TaVSi2As2 (space group P4mm) was studied in AM05, where its ΔE_f equals -0.57 eV per atom. CaInO₂Cl (space group C2/m, #12) was studied in HSE06, where its ΔE_f equals -2.19 eV per atom. CsClI₆ (space group R-3m, #166) was studied in PBEsol, where its ΔE_f equals -0.65 eV per atom. Within r2SCAN+SOC, Hf2CN (space group Pmmn) is found to have a ΔE_f of -1.59 eV per atom. AgCuMgSiSe₄ (space group I-4, #82) was studied in r2SCAN+D3(BJ)-ATM, where its ΔE_f equals -0.61 eV per atom. Ti3O (space group R-3c) was studied in SevenNet-l3i5 (machine-learned potential), where its ΔE_f equals -1.37 eV per atom. Within r²SCAN, HgSnSTe (space group C2/m, #12) is found to have a ΔE_f of -0.18 eV per atom. Within r²SCAN, MgHgZn₃Te₅ (space group R3m, #160) is found to have a ΔE_f of -0.57 eV per atom. W2Re2TeSSe6 (space group Pm) was studied in rVV10, where its ΔE_f equals -0.24 eV per atom. Within r²SCAN, ScIrCu6 (space group Fm-3m) is found to have a ΔE_f of -0.03 eV per atom. Pb₂CdSeS₂ (space group C2/c, #15) was studied in LDA (remark: doubtful: it includes the strain energy of another functional's geometry), where its ΔE_f equals -0.60 eV per atom. Cu₂HgGeS₃Se (space group Cm, #8) was studied in LDA (remark: doubtful: it includes the strain energy of another functional's geometry), where its ΔE_f equals -0.35 eV per atom. Within LDA, NbTa3CN3 (space group P3m1) is found to have a ΔE_f of -1.24 eV per atom. Within AM05, BaSr₃Pd (space group Pm-3m, #221) is found to have a ΔE_f of -0.21 eV per atom. Within MACE-MPA-0+D3(BJ) (machine-learned potential), ZrTiSnS₆ (space group Cm, #8) is found to have a ΔE_f of -1.15 eV per atom. LiVS3 (space group Cm) was studied in RPA@r2SCAN, where its ΔE_f equals -0.94 eV per atom. Within PBEsol, Cu₄Zn₂Sn₂Se₇S (space group P1, #1) is found to have a ΔE_f of -0.37 eV per atom. Within MS1, SnGeSeTe (space group Pm) is found to have a ΔE_f of -0.19 eV per atom. NaCuGaBO₄ (space group I-4, #82) was studied in MS1, where its ΔE_f equals -1.72 eV per atom. Within RPA@r2SCAN, TaRhNiLi (space group I-4m2, #119) is found to have a ΔE_f of -0.26 eV per atom. Within rVV10, ZrV₂S₄Se₂ (space group P-3m1, #164) is found to have a ΔE_f of -1.07 eV per atom. TiSiC₂ (space group Pmn2₁, #31) was studied in BLYP (remark: doubtful: it includes the strain energy of another functional's geometry), where its ΔE_f equals -0.26 eV per atom. Within r2SCAN-L, Ca₃S₂Se (space group Immm, #71) is found to have a ΔE_f of -2.32 eV per atom. Within MACE-MPA-0+D3(BJ) (machine-learned potential), ScGaN₂ (space group P4/nmm, #129) is found to have a ΔE_f of -1.12 eV per atom.